Computed values

K2ClBr [R-3m], uniaxial [11-20] strain of -1.5%
functional: GGA-PBE
cell volume per atom: 34.4 Å³ per atom

TaNbCo4 [F-43m]
functional: GGA-PBEsol
cell volume per atom: 12.3 Å³ per atom

GeTiO4 [P321]
functional: r2SCAN meta-GGA
cell volume per atom: 19.4 Å³ per atom

Ba2TiSnO6 [Fm-3m]
functional: PET-OMAD-S+D3(BJ) (machine-learned potential)
cell volume per atom: 13.0 Å³ per atom

wurtzite SiGe
functional: r2SCAN meta-GGA
cell volume per atom: 21.4 Å³ per atom

Ba2SnPbO6 [P4/mmm]
functional: GGA-PBEsol
cell volume per atom: 14.9 Å³ per atom

TiVW2N2 [C222_1]
functional: PET-OMat-S (machine-learned potential)
cell volume per atom: 11.9 Å³ per atom

Pb5CdTe6 [C2/m], uniaxial [100] strain of +2%
functional: PET-MAD-S 1.6 (machine-learned potential)
cell volume per atom: 34.1 Å³ per atom

Zn3InScO6 [R3m]
functional: SevenNet-0 (machine-learned potential)
cell volume per atom: 12.9 Å³ per atom

YNbCoAu [Amm2], at 6 gigapascals
functional: MACE-MPA-0 (machine-learned potential)
cell volume per atom: 18.1 Å³ per atom

Al4PAs2Sb [Pmm2]
functional: PET-OMAD-S (machine-learned potential)
cell volume per atom: 23.6 Å³ per atom

V2CSi [R-3m]
functional: PET-MAD-S 1.6 (machine-learned potential)
cell volume per atom: 11.4 Å³ per atom

Ag3SiP7 [P21/m]
functional: PET-OMat-S (machine-learned potential)
cell volume per atom: 19.1 Å³ per atom

Sn4SeS3 [Pm-3m]
functional: PET-OMat-S (machine-learned potential)
cell volume per atom: 25.7 Å³ per atom

CsB2C6 [Amm2]
functional: PET-OMat-S (machine-learned potential)
cell volume per atom: 15.9 Å³ per atom

Hf2Ti3O10 [R-3m], at 10 gigapascals
functional: r2SCAN+rVV10
cell volume per atom: 9.4 Å³ per atom